First-principles data

RPBE//r2SCAN+rVV10 gives the reaction Hf(NMe2)3* → Hf(NMe2)2* + NMe2* (further dissociation; following Hf(NMe2)4 → Hf(NMe2)3* + NMe2*; the grafted Hf is bonded to three Ge of the surface) on bare Ge(100), with buckled dimers (p(2×2)) (1.28 nm² cell) (remark: not checked against measurements) a reaction energy ΔE of 2.13 eV and a ΔE_r (product at best site found) of 1.42 eV.